Calculated properties

amorphous SiO2 with a surface OH density of 4.1 nm⁻², surface O atom (bonded to Si, and to Si of the adsorbate; 0.4 Å below the adsorbate-free surface's top heavy atom) beside the adsorbed product of the step O-H* + SiHCl3 → O-SiHCl2* + HCl, adsorbed at a surface density of 0.69 × 10¹⁴ per cm² by HSE06 ΔSCF on r²SCAN+rVV10 geometries (remark: its lab check passed, but had no case like this; one small patch, and a learned potential made the glass; the surface is metastable, as it has a lower form; the product may have lower forms) -> O 1s binding energy (referenced to the vacuum level of the adsorbate-free surface, calibrated to one measured line) 538.49 eV, XPS chemical shift of O 1s from the substrate component 0.32 eV
amorphous InGaZnO4, Ga atom (bonded to 4 O; 3.42 Å from the defect) at an O vacancy holding one H (charge +1; as H on metal; the missing O was bonded to 2 In and 1 Zn; nearest metals In at 2.1 Å, In at 2.1 Å, Zn at 2.3 Å, Ga at 2.9 Å and Zn at 3.1 Å) by r2SCAN (remark: not checked against measurements; a learned potential made the glass; the structure isn't a minimum in HSE06; without the cell's charged background, about 0.2 eV higher per unit of positive charge; with the core hole its sign may differ) -> ΔE_B(Ga 1s, initial state) with respect to the pristine-film Ga average 0.56 eV, initial-state Ga 1s core-level binding energy shift relative to the same atom in the defect-free structure 0.00 eV